Formula & Symmetry & System & Theory & Result \\
\hline
Sr$_{3}$MgNb$_{2}$O$_{9}$ (strontium magnesium niobate) & P$\bar{3}$c1, no. 165 & ion: O, by: vacancy, directions: 1 & a learned potential (on structures that it relaxed and DFT didn't) & activation energy for O vacancy hopping (machine-learned force field) 0.48 eV \\
Nd$_{4}$O$_{4}$Se$_{3}$ & Amm2, no. 38 & - & r²SCAN & modulus of elasticity in shear 35 GPa; Young's modulus 92 GPa \\
Ca$_{18}$CrS$_{19}$ & P$\bar{1}$, no. 2 & - & r²SCAN & E$_{f}$ -2.36 eV per atom \\
La$_{5}$Tl$_{3}$(211) surface & I4/mcm, no. 140 & - & GGA-PBE & surface energy σ 0.75 J/m² \\